DFT results

At the DFT-LDA level, polar o-ZrO2 co-doped on the cation sublattice with Y (6.25%) and Nb (6.25%) ((001) epitaxial film, -2% biaxial strain, alloy modeled by one Zr28Y2Nb2O64 SQS) (remark: not checked against measurements) shows a lattice constant a of 5.112 Å, a lattice constant b of 4.923 Å and a lattice constant c of 5.115 Å. According to ωB97M-V/C-PCM//B3LYP-D4, the wet-etch step in which aqueous HF and H3O⁺ together break the Si-O bond of SiH(OH)2-OSiH3 (a cluster representing HSQ) (associative route in 1 M pre-associated etchant with 3 extra explicit solvent waters) (remark: this method missed its lab check) has a Gibbs energy barrier at 25 °C (largest rise from the reactants or any minimum reached first) of 66.8 kJ/mol and a log10 of the Eyring rate per bond in s⁻¹ (25 °C, 1 mol/L of preassociated etchant) of 1.1. At the PBE0-D3(BJ) on r2SCAN+rVV10 geometries level, the reaction P-O + HF → P-F + H-O of one molecule with one P-O bond in phosphosilicate glass (PSG) with P:Si = 1:8 (Si32P4O74 model) (for one 1.57 Å bond taken as typical, with O (linking 1 P and 1 Si at 132°) displaced from the attacked P (4-fold coordinated by O)) (remark: not checked against measurements; the glass is a bond-switching model) shows an energy of the molecule beside the bond before it reacts (relative to the free gas and the empty glass) of -0.21 eV. According to PBEsol on HSE06 geometries, Ti on Hf's site in HfZrO4 (Pc) (polar orthorhombic phase, Hf and Zr in alternate (001) planes, charge +2, spin 1, about C1 symmetry, nucleus: O with 2 Zr at 2.02 to 2.26 Å and 1 Hf at 2.12 Å, 2.68 Å from the atom with the most spin) (remark: a lower, rearranged state exists) has an isotropic ¹⁷O hyperfine coupling a of -3.11 MHz, an axial ¹⁷O hyperfine coupling b (A∥ = a + 2b) of -6.40 MHz, a quadrupole coupling eQVzz/h of ¹⁷O of 1.52 MHz and a net spin on the atom (in its Voronoi cell) of 0.095 electrons. At the DFT (PBEsol) level, the Σ5 (310)[001] symmetric tilt coincidence-site-lattice boundary in CsCl-type IrAl with W occupying the Al site (0.85 nm² per solute atom) (remark: not checked against measurements) shows a Rice-Wang change in the work of separation per solute atom (negative if embrittling) (solute left where the cleavage finds it) of 1.27 eV. At the ωB97M-V/SMD//B3LYP-D4 level, the aqueous cleavage of the B-O bond of B(OH)F-OSi(OH)3 (a cluster model of borosilicate glass) by water (helped by H3PO4) (3 further explicit waters, etchant at 1 mol/L, associative path) (remark: this method missed its lab check; the change with temperature is unreliable) shows a Gibbs energy barrier at 80 °C (largest rise from the reactants or any minimum reached first, even off the path) of 61.8 kJ/mol, a log10 of the Eyring rate per bond in s⁻¹ (80 °C, 1 mol/L of etchant) of 3.7, a Gibbs energy barrier at 160 °C (largest rise from the reactants or any minimum reached first, even off the path) of 81.0 kJ/mol and a log10 of the Eyring rate per bond in s⁻¹ (160 °C, 1 mol/L of etchant) of 3.2. At the transition-state theory on HSE06-D3(BJ)//r2SCAN+rVV10 level, the reaction Mo(CO)6 → MoC6O6(NH2)* (in which the surface's Si-N bond parts, with what it took from the surface in brackets) at a full inhibitor layer of butanoic acid (bound by nPrCOOH + NH2* → C4H7O2* + NH3; 4.3 per nm²) on a-Si3N4 with an areal density of 4.3 per nm² for NH2 and 4.3 per nm² for NH (at a gas pressure of 10 Pa, in a 1.16 nm² simulation cell) (remark: not checked against measurements; an unconfirmed saddle; its edge-sharing tetrahedra may be unusually reactive; one patch of a glass that a learned potential made; the product can fall back, so it assumes a further step that takes 1 s; the slab has a lower form; with estimated vibrations) shows a log10 of the net rate per site in s⁻¹, ignoring competing reactions (150 °C) of -23.7, a log10 of the net rate per site in s⁻¹, ignoring competing reactions (250 °C) of -19.9 and a log10 of the net rate per site in s⁻¹, ignoring competing reactions (350 °C) of -18.8. According to B2GP-PLYP-D3(BJ)//ωB97X-D3(BJ), the gas-phase EI fragmentation pathway NiHCl + e⁻ → NiH + Cl⁺ + 2e⁻ (remark: not checked against measurements; spin-contaminated) has a thermochemical threshold energy at 0 K of 16.66 eV.